Computed values

CdZnSn$_{2}$O$_{6}$ (space group R3, no. 146) / HSE06@PBE / theoretical largest gap near E$_{F}$ 2.910 eV / theoretical energy gap between occupied and unoccupied states 2.910 eV
GeSi$_{3}$ (space group P2/m, no. 10) / GGA-PBE / a-axis length 6.435 Å / b 3.896 Å / lattice parameter c 6.744 Å / density ρ 3.081 g/cm^3 / average nearest-neighbor distance 2.375 Å / ∠(a, c) of the conventional cell 90.00 °
hexagonal Na$_{3}$Sb (space group P6$_{3}$/mmc, no. 194), Zn-on-Na substitution (Zn$_\text{Na}$) (11-fold site), 1/18 substitution / GGA-PBE (remark: doubtful: it includes the strain energy of another functional's geometry) / substitutional energy 1.27 eV
WMoSe$_{3}$Te (space group P3m1, no. 156), In-on-W substitution (In$_\text{W}$), 1/4 substitution / PBE+D3(BJ) / theoretical energy gap between occupied and unoccupied states 0.000 eV
CoCuAl (space group I4mm, no. 107), (110) face, film 10.0 angstroms in thickness / WC / electron work function 4.68 eV
HfSSe (space group P3m1, no. 156), two-dimensional structure, 3-layer-thick film / HSE06@PBE (remark: doubtful) / ionization energy 6.17 eV
GdLaO$_{3}$ (space group P3m1, no. 156), (11$\bar{2}$0) face, film 5.7 angstroms in thickness / GGA-PBEsol / max. atomic spin moment m$_{s}$ 6.773 μB
CdTeMoO6 (space group P-421m), sheet, 1 layer / PBE0@PBE / ionization energy 9.33 eV